According to DFT-r2SCAN, orthorhombic Nb₃GaC (space group #63) has a density ρ of 8.05 g/cm3, a decomposition energy ΔE_d (compound minus competing phases) of -26 meV per atom, a cohesive energy E_c of 6.53 eV atom⁻¹ and a DOS at E_F of 0.46 per eV per atom.
According to DFT-r2SCAN, RhAg7 (space group Fm-3m) has a density ρ of 10.63 g/cm3, a decomposition energy ΔE_d (compound minus competing phases) of 83 meV per atom, a cohesive energy E_c of 3.11 eV atom⁻¹ and a DOS at E_F of 0.39 per eV per atom.
At the r²SCAN+rVV10 level, trigonal ZnHfN₂ (space group #156) shows a density ρ of 9.44 g/cm3, a decomposition energy ΔE_d (compound minus competing phases) of -66 meV per atom and a cohesive energy E_c of 5.72 eV atom⁻¹.
At the DFT-r2SCAN level, SrVSe3 (space group P21) shows a density ρ of 4.97 g/cm3, a decomposition energy ΔE_d (compound minus competing phases) of 117 meV per atom and a cohesive energy E_c of 4.16 eV atom⁻¹.
According to DFT-PBEsol, orthorhombic Ta₃AlC (space group #63) has a density ρ of 13.24 g/cm3, a decomposition energy ΔE_d (compound minus competing phases) of 25 meV per atom and a DOS at E_F of 0.38 per eV per atom.
According to r²SCAN+U, Fe6GaTi5O18 (space group P1) has a density ρ of 4.92 g/cm3 and a decomposition energy ΔE_d (compound minus competing phases) of 15 meV per atom.
According to DFT-r2SCAN, cubic TiSb₁₂O₂₀ (space group #197) has a density ρ of 6.09 g/cm3, a decomposition energy ΔE_d (compound minus competing phases) of 83 meV per atom and a cohesive energy E_c of 4.29 eV atom⁻¹.
According to DFT-r2SCAN, La2Rh2Sn (space group C2/c) has a density ρ of 8.51 g/cm3, a decomposition energy ΔE_d (compound minus competing phases) of 6 meV per atom, a cohesive energy E_c of 5.27 eV atom⁻¹ and a DOS at E_F of 0.68 per eV per atom.